Computed values

ordered Ti0.5Zr0.5N (space group P4/mmm, tetragonal), neutral N monovacancy (next to 4 Ti and 2 Zr), vs. pure elements, 32 atoms/cell by PET-OMAD-S (machine-learned potential) → formation energy 2.75 eV
Cu3Au-type Pt3Mn, neutral Pt monovacancy, manganese-rich, 32 atoms/cell by PET-OMat-S (machine-learned potential) → formation energy 1.16 eV
rock-salt InN, neutral H in an interstitial position, indium-rich, 32 atoms/cell by PET-OMat-S (machine-learned potential) → formation energy 0.63 eV
RbTl5Cl5Br (space group Pmmm, orthorhombic), neutral Br-on-Cl antisite defect (site 1 of 3), vs. pure elements, 24 atoms/cell by DFT (r2SCAN) (remark: doubtful: it includes the strain energy of another functional's geometry) → formation energy 0.19 eV
Ge7Si5 (space group P1), neutral Ge vacancy (site 7 of 7), 24-atom cell, Si-rich by DFT (PBE) → formation energy 2.38 eV
inverse Heusler Mn2RuSi (space group F-43m), neutral Ru-on-Mn antisite (next to 4 Mn and 4 Si), 32-atom cell, from the pure elements by DFT (PBE) (remark: doubtful) → formation energy -0.22 eV
MoWTaN3 (space group R3, rhombohedral), neutral C in an interstitial position, vs. pure elements, 24 atoms/cell by DFT (r2SCAN) (remark: doubtful) → formation energy 3.82 eV
GaIn5Te2Se4 (space group P3m1, trigonal), neutral Se-on-Te antisite defect (site 2 of 2), vs. pure elements, 36 atoms/cell by PBE+D3(BJ) → formation energy -0.56 eV